compound & symmetry & system & method & result \\
\hline
Ca$_{2}$Pd$_{7}$GaP$_{3}$ & I$\bar{4}$m2 & neutral Pd vacancy ($\mathrm{V_{Pd}}$) (site 3 of 4), 26 atoms per supercell & DFT-PBEsol & DOS within ~0.4 eV of E$_{F}$ 0.394 states/eV per atom \\
Ti$_{4}$TaRu$_{5}$ & P4/mmm & (110) surface plane, 8.7 Å thick film & MACE-MPA-0 (machine-learned potential) & surface energy per unit area 2.27 J/m2 \\
Sc2Ge2Se5 & Cm & - & DFT-HSE06 & calculated E$_{g}$ (direct) 1.866 eV \\
Y$_{5}$Ir$_{4}$In & P4/mmm & neutral Ir vacancy ($\mathrm{V_{Ir}}$) (8-fold site), 40 atoms per supercell & DFT-r2SCAN & average nearest-neighbor outward relaxation at the defect site -0.008 Å; displacement d$_{max}$ of the most displaced host atom 0.063 Å \\
Ge$_{9}$C & Cm & (010) surface plane, 5.8 Å thick film & DFT-r2SCAN & surface energy per unit area 1.05 J/m2 \\
TiRh$_{7}$ & Fm$\bar{3}$m & - & DFT-r2SCAN & DOS within ~0.4 eV of E$_{F}$ 0.952 states/eV per atom \\
TiRh$_{2}$Al$_{3}$ & - & (110)-oriented film, ca. 8 Å thick, in the ordered crystal's own setting, outermost Al sites occupied by Ru & DFT-PBEsol & vacuum work function 4.83 eV \\
MgLa$_{2}$Zn & Fm$\bar{3}$m & (110) surface plane, 8.0 Å thick film & DFT-r2SCAN & vacuum work function 3.24 eV \\